{"compound": "tetragonal indium monotelluride", "system": "(101)-oriented surface, 5.5 Å thick layer", "method": "PBE", "surface formation energy [J/m^2]": 0.1}
{"compound": "rutile stannic oxide", "system": "neutral interstitial O, 24-atom host supercell", "method": "HSE06@PBE", "calculated largest eigenvalue gap in the neighborhood of the Fermi level [eV]": 2.751, "calculated E_gap (HOMO-LUMO) [eV]": 2.751, "lab value": "undoped SnO2 (P42/mnm): band gap = 3.6 eV (bulk)"}
{"compound": "sodium hexachloroniobate (NaNbCl6)", "space_group": "P21/c, no. 14", "system": "isolated sheet, 2-layer-thick film", "method": "r²SCAN+D3(BJ)", "calculated Eg [eV]": 2.6}
{"compound": "Hf2W2C3", "space_group": "R-3m, no. 166", "system": "neutral C monovacancy (next to 3 Hf and 3 W), relative to the pure elements, supercell of 28 atoms", "method": "r2SCAN", "remark": "doubtful: it includes the strain energy of another functional's geometry", "defect formation enthalpy ΔHf [eV]": 1.5}
{"compound": "MoFeAl", "space_group": "I4mm", "method": "PBEsol", "lowest zone-centre optic mode frequency (negative when imaginary) [1/cm]": 248.0}
{"compound": "NiSi2", "space_group": "Fm-3m", "system": "neutral Ni vacancy, 24-atom cell", "method": "AM05", "average DOS within approximately ±0.4 eV of the Fermi level [states/eV per atom]": 0.286}
{"compound": "MgZn3Si4N8", "space_group": "P1, no. 1", "method": "PET-OMAD-S (machine-learned potential)", "bulk modulus B0 [GPa]": 193}
{"compound": "galena (lead(II) sulfide)", "space_group": "Fm-3m, no. 225", "system": "(110)-oriented surface, 12.5 Å thick layer", "method": "PBEsol", "electron affinity (EA) [eV]": 3.6, "lab value": "PbS (Fm-3m): electron affinity = 4.6 eV (300 K)"}
{"compound": "B1 sodium fluoride", "method": "PW91", "bulk modulus B0 [GPa]": 48, "lab value": "bulk modulus = 46.48 GPa (NaCl structure, ultrasonic)"}
{"compound": "Nb4Co4Sn3Pb", "space_group": "P-43m, no. 215", "method": "PBEsol", "formation energy from the elements [eV atom⁻¹]": -0.3}
{"compound": "2H delafossite GaCuO2", "system": "neutral Cu monovacancy, 32-atom host supercell", "method": "PBE", "mean radial shift ⟨Δr⟩ of the defect's first neighbours (negative if inward) [angstrom]": 0.057, "largest displacement magnitude among host-lattice atoms [angstrom]": 0.057}
{"compound": "ScGaN2", "space_group": "R-3m", "system": "neutral Sc vacancy, 28-atom cell, from the pure elements", "method": "PBE", "defect formation enthalpy ΔHf [eV]": 8.1}
{"compound": "InAlCTe", "space_group": "R3m, no. 160", "method": "PBEsol", "electron effective mass [m_0]": 0.09}
{"compound": "B2 cobalt aluminide", "system": "(110)-oriented surface, 6.0 Å thick layer", "method": "revPBE", "average DOS within approximately ±0.2 eV of the Fermi level [states/eV per atom]": 0.829}
{"compound": "CuInHfO4", "space_group": "Imma, no. 74", "method": "LDA", "remark": "doubtful: a reported test of magnetic order or of stability may not show what is said of it", "formation energy from the elements [eV atom⁻¹]": -2.3}
{"compound": "scandium tantalate (ScTaO4)", "space_group": "I41/a, no. 88", "method": "MACE-MPA-0 (machine-learned potential)", "formation energy from the elements [eV atom⁻¹]": -3.3}